We ran LDA (VWN) on CoPt2 (No. 139) (lattice fixed to that of CoCu2) and found that its magnetic moment per atom is 0.60 Bohr magnetons per atom.